{"formula": "Li2NbBiO6", "sg": "R-3", "case": "Ti substituting for Bi, 1 in 4", "xc": "RPBE", "remark": "doubtful", "computed largest eigenvalue gap in the neighborhood of the Fermi level [eV]": 1.409}